DFT results

Task: estimate the MACE-MPA-0 (machine-learned potential) result for a neutral Ge vacancy (site 5 of 6) in SnGe6STe6 (Cm) (42-atom cell, from the pure elements).
Answer: formation energy -0.1 eV

Task: estimate the DFT (PBEsol) result for a Mn_{Ti} center (site 4 of 5) in Ge1 Si2 Ti5 (Ama2) (sublattice concentration 1/20).
Answer: density of states within about 0.4 eV of the Fermi level 0.724 states/eV per atom, spin polarisation near the Fermi level 3.11 %, net spin moment of the cell 3.124 μB and largest spin moment on one atom 2.704 μB